DFT results

At the HSE06 on r2SCAN geometries level, an added cobalt atom in densified amorphous SiO2 (q = 0, mean over supercells) (remark: not checked against measurements; the glass is a bond-switching model; an electronic state is unsure) shows a migration energy barrier to a distance of 10 Å, referenced to the lowest site of 1.92 eV. At the DD-PBE0 on r2SCAN geometries level, iridium interstitial in amorphous Sc2O3 (q = +1, mean over supercells) (remark: not checked against measurements; a learned potential made the glass; a saddle is unconfirmed; a lower path may be missing) shows a migration energy barrier to a distance of 10 Å, referenced to the lowest site of 3.64 eV. At the DD-PBE0 on r2SCAN geometries level, one Ag interstitial in phosphorus-doped silica glass with one P per eight Si (q = 0, mean over supercells) (remark: not checked against measurements; the glass is a bond-switching model) shows a migration energy barrier to a distance of 10 Å, referenced to the lowest site of 1.18 eV. At the HSE06 on r2SCAN geometries level, an extra Ni atom in amorphous SiO2 with one OH group to six Si (charge +1, mean over cells) (remark: not checked against measurements; the glass is a bond-switching model) shows a migration energy barrier to a distance of 10 Å, referenced to the lowest site of 0.98 eV. At the DD-PBE0 on r2SCAN geometries level, iridium interstitial in amorphous Y2Si2O7 (q = +1, mean over supercells) (remark: not checked against measurements; a learned potential made the glass; a lower path may be missing) shows a migration energy barrier to a distance of 10 Å, referenced to the lowest site of 3.04 eV. At the r2SCAN+rVV10 on r2SCAN geometries level, an extra Sc atom in amorphous La2O3 (charge +3, mean over cells) (remark: not checked against measurements; a learned potential made the glass; a saddle is unconfirmed; a lower path may be missing; the glass settles at the lowest site, which raises the barrier) shows a migration energy barrier to a distance of 10 Å, referenced to the lowest site of 8.71 eV. At the r2SCAN+rVV10 on r2SCAN geometries level, cesium interstitial in amorphous La2O3 (q = +1, mean over supercells) (remark: not checked against measurements; a learned potential made the glass; a saddle is unconfirmed; a lower path may be missing; the glass settles at the lowest site, which raises the barrier) shows a migration energy barrier to a distance of 10 Å, referenced to the lowest site of 3.38 eV. At the HSE06 on r2SCAN geometries level, iridium interstitial in amorphous Nb2O5 (q = +1, mean over supercells) (remark: not checked against measurements; a learned potential made the glass) shows a migration energy barrier to a distance of 10 Å, referenced to the lowest site of 2.37 eV. At the DD-PBE0 on r2SCAN geometries level, aluminum interstitial in amorphous La2Hf2O7 (q = +1, mean over supercells) (remark: not checked against measurements; a learned potential made the glass; charge or spin leaves the guest in some cells; a lower path may be missing) shows a migration energy barrier to a distance of 10 Å, referenced to the lowest site of 2.53 eV. According to DD-PBE0 on r2SCAN geometries, tungsten interstitial in amorphous LaAlO3 (q = 0, mean over supercells) (remark: not checked against measurements; a learned potential made the glass) has a migration energy barrier to a distance of 10 Å, referenced to the lowest site of 3.02 eV. At the r²SCAN level, indium interstitial in amorphous La2O3 (q = +1, mean over supercells) (remark: not checked against measurements; a learned potential made the glass; a lower path may be missing; the glass settles at the lowest site, which raises the barrier) shows a migration energy barrier to a distance of 10 Å, referenced to the lowest site of 3.43 eV. At the r²SCAN level, an interstitial Cu atom in OSG (SiCOH) with two methyl groups per three Si atoms (q = 0, mean over supercells) (remark: not checked against measurements; the glass is a bond-switching model; charge or spin leaves the guest in some cells; a lower path may be missing) shows a migration energy barrier to a distance of 10 Å, referenced to the lowest site of 1.05 eV.